rhombohedral Al4BSb5 (No. 160)
functional: HSE06
remark: doubtful: it includes the strain energy of another functional's geometry
heat of formation: -0.04 eV per atom